DFT results

When Ir3Ni3Cd2 (Pmmm) is calculated with r2SCAN meta-GGA, the longitudinal wave speed cL in a polycrystal is 4.380 km s⁻¹, the transverse sound velocity vt of the polycrystalline aggregate is 2.096 km s⁻¹ and the Debye temperature (elastic) is 290.5 K.
When defect pyrochlore PbSnO3 (at 4 GPa) is calculated with DFT (PBEsol), the density of states within about 0.4 eV of the Fermi energy is 0.572 states/eV per atom.
We ran r2SCAN meta-GGA on NbWMn4 (P-3m1) (+1% biaxial strain in the (0001) plane) and found that its lattice constant a is 4.775 Å, its unit cell dimension c is 7.689 Å, its crystal density is 10.86 g cm⁻³, its average nearest-neighbor distance ⟨dNN⟩ is 2.466 Å, its min. W–1NN distance is 2.702 Å and its maximum first-shell W–neighbour separation r_max is 2.906 Å.
We ran r2SCAN meta-GGA on Sr2RuS4 (I4/mmm) (at 4 GPa) and found that its lattice constant a is 4.480 Å, its unit cell dimension c is 15.14 Å, its crystal density is 4.421 g cm⁻³, its average nearest-neighbor distance ⟨dNN⟩ is 2.492 Å, its min. Ru–1NN distance is 2.240 Å and its maximum first-shell Ru–neighbour separation r_max is 2.504 Å.